Simulation summary

## unsupported (001) nanosheet of 6 cation layers taken from the θ polymorph of Al2O3 (C2/m), indexed on a 11.8 × 2.9 × 5.6 Å cell, 2×1 cell, with 2 NH3 taken up on each face per 34 Å² cell
r2SCAN+rVV10 results
remark: not checked against measurements
change from the bulk in the spacing between cation layers 1 and 2 (counted from the surface, mean of both faces): 0.1 %
change from the bulk in the spacing between cation layers 2 and 3 (counted from the surface, mean of both faces): 0.1 %
change from the bulk in the spacing between cation layers 3 and 4 (counted from the surface, mean of both faces): 0.1 %

## B_Si in NbSi2(10-12) (Si-terminated, top-plane site), B relaxes off the site
rev-vdW-DF2 results
height of B above the clean surface's top atoms: -0.83 Å
displacement of B from the lattice site: 0.88 Å
distance from B to the nearest Si: 2.07 Å
distance from B to the nearest Nb: 2.34 Å
Bader charge of B: -1.17 e
largest displacement of a host atom: 0.12 Å